Calculated properties

| Compound | Space group | System | Functional | Remark | Result |
|---|---|---|---|---|---|
| second transition state in the aqueous oxidation of the Si-Si bond of SiH(OH)2-SiH3 (a cluster model of silicon) by H2O2 | - | 3 further explicit waters, etchant at 1 mol/L, multistep oxidation; at this point: Si-O forms, Si-Si breaks, O-O breaks and 2 H transfers | ωB97M-V/SMD//B3LYP-D4 | - | Si-Si Wiberg bond order (bond to the leaving group) 0.70; intrinsic atomic orbital charge on the central Si 1.33 e; intrinsic atomic orbital charge on the leaving Si 0.34 e |
| adsorbed CH2CHCHCH on Mo(110) | - | - | optB88-vdW//rev-vdW-DF2 | the same calculation in rev-vdW-DF2 missed its lab check | formation energy (against CH4(g) and H2(g)) 2.30 eV |
| gaseous Cu(dmap)2⁻ | - | rearranged, anion of: bis(1-dimethylamino-2-propoxo)copper | ωB97M-V//ωB97X-D3(BJ) | - | ground-state spin multiplicity 1 |
| bare α-Al2O3(0001) | - | Zn atom (in C2H5Zn; bonded to C, and to 3 O of the surface) of reacted ZnEt2 (split into C2H5Zn (on O) and C2H5 (on Al)), coverage 0.73 per nm² | r²SCAN ΔSCF on r²SCAN+rVV10 geometries | its lab check passed, but had no case like this; its calibration, in a metal, may not carry over; other products may be lower | core-level Zn 2p3/2 binding energy (from the vacuum level of the adsorbate-free surface, calibrated to one measured line) 1026.68 eV |
| Nb1 Os1 Te4 | Pmn2_1 | r2SCAN structure, axes a < b < c | LAK + Boltzmann transport with a constant mean free path | the same calculation in r2SCAN missed its lab check; without dispersion, so weakly bound layers or chains may lie too far apart; so anisotropic that a polycrystal's value can lie far from the mean | apparent carrier density from the size of the mean Hall coefficient at 295 K 0.281 ×10²² cm⁻³; Hall mobility at 295 K per nm of mean free path 3.78 cm²/(V s) |
| glassy InGaZnO4 | - | O atom (bonded to 1 In, 1 Ga and 1 Zn; 3.66 Å from the defect) at an O vacancy (charge 0; the missing O was bonded to 2 Ga and 2 Zn; nearest metals Ga at 1.4 Å, Zn at 1.6 Å, Zn at 2.3 Å, Ga at 2.4 Å and Zn at 3.5 Å) | HSE06 on r²SCAN geometries | such values missed their lab check; a learned potential made the glass | quadrupole coupling C_Q of ¹⁷O 5.16 MHz |
| rutile stannic oxide | - | Mg incorporated on the Sn sublattice (MgSn), charge -2, atom: Sn with 6 O at 2.01 to 2.11 Å, 3.1 Å from the defect | PBEsol ΔSCF on r²SCAN geometries | such values missed their lab check, which had only other elements | core-level Sn 3d binding-energy shift (relative to the perfect crystal) -0.91 eV |
| 1st TS of Si-Ge scission in SiGe wet etching (etchant HF, water solvent, cluster model SiF3-GeH3) | - | 3 further explicit waters, etchant at 1 mol/L, associative path; at this point: Si-F forms and 2 H transfers | B3LYP-D4/C-PCM | - | Si-Ge distance (bond to the leaving group) 2.374 Å; magnitude of the imaginary frequency 101 cm-1; Si-F distance (forming bond) 2.454 Å; angle between the forming bond and the bond to the leaving group 78 degrees |
| single Ti atom on free-standing ML 1T-HfS2 with a top-bottom S vacancy pair at the shortest possible separation | - | where it lands, in a periodic sheet of 46 atoms | r²SCAN+rVV10 | - | highest filled level relative to the vacuum (on the atom's side) -4.73 eV; lowest empty level relative to the vacuum (on the atom's side) -4.16 eV |
| Ge4 Y5 | Cmce | r2SCAN structure, axes b < c < a | PBEsol + Boltzmann transport with a constant relaxation time | the same calculation in r2SCAN missed its lab check on Hall coefficients for a constant mean free path; so anisotropic that a polycrystal's value can lie far from the mean | ordinary weak-field Hall coefficient at 295 K (negative if electron-like) (field along a) 15.7 ×10⁻¹⁰ m³/C; ordinary weak-field Hall coefficient at 295 K (negative if electron-like) (field along b) 4.75 ×10⁻¹⁰ m³/C; ordinary weak-field Hall coefficient at 295 K (negative if electron-like) (field along c) 6.37 ×10⁻¹⁰ m³/C; ordinary weak-field Hall coefficient at 295 K (negative if electron-like) (averaged over directions) 8.94 ×10⁻¹⁰ m³/C |
| interstitial N at the (113) TB in C54-type TiSi2 | - | one solute atom per 0.72 nm², with a the shortest axis and c the longest | DFT-r2SCAN | not checked against measurements; the fracture surfaces are metastable | Rice-Wang change in the work of separation per solute atom (negative if embrittling) (solute at its most stable site on either fracture surface) -0.45 eV; change in the work of separation per area (solute at its most stable site on either fracture surface) -0.10 J/m²; free-surface segregation energy from an interstitial site in bulk TiSi2 (negative if bound) (solute at its most stable site on either fracture surface) -2.28 eV |
| clean Si(001)-2×1 | - | reaction SiH4(g) → SiH3* + H* (dissociative adsorption; SiH3 goes to the P atom and H to the Si atom) at the two atoms of one dimer (bare Si and bare P), 2.36 nm² cell | HSE06-D3(BJ)//r²SCAN+rVV10 | not checked against measurements; its electronic state is in doubt | adsorption energy before reaction (negative if bound) -0.12 eV; reaction energy (from the separated reactants to the product) -1.68 eV |
| magnesium-doped Hf0.5Zr0.5O2 in the polar Pca2_1 phase, Mg on 3.12% of cation sites with compensating V_O on 1.56% of O sites | - | (001) film at +2% biaxial strain, one quasi-random Zr16Hf15MgO63 cell | DFT-r2SCAN | not checked against measurements | lattice constant a 5.363 Å; lattice constant b 5.150 Å; lattice constant c 5.036 Å |
| Al5 W1 | P6_322 | exchange of a host Al atom with a neighboring Al vacancy, 2.75 Å jump with fractional vector 0.34, 0.34, 0.25, from the 2b Al site to the 6g Al site | PBEsol + a wind-force scattering model | the same calculation in r2SCAN missed its lab check; the calculated sign isn't robust; its sign is often wrong in transition metals | electron-wind coefficient K, the wind's effective charge times the resistivity (negative if pushed along the electron flow) (current along the jump) -15 μΩ cm |
| La substituting for Hf in a W(110)/monoclinic HfO2(010)/W(110) stack | - | 2.6 Å from the electrode's outer plane at interface 1, at a site bonded to 5 O, 9.4×10¹³ per cm² | DFT-r2SCAN | one site in one model | number of Bader electrons that the electrode gains from the defect -0.34; length of the La atom's shortest bond, to O 2.23 Å; Bader charge of the La atom 1.94 e |
| Mg-substituted ZnO in the layered hexagonal phase, kept flat, with Mg at 58.3% cation-site occupancy | - | stress-free, one quasi-random Mg28Zn20O48 cell | r²SCAN+rVV10 | not checked against measurements | energy relative to the wurtzite phase -13.1 meV per formula unit |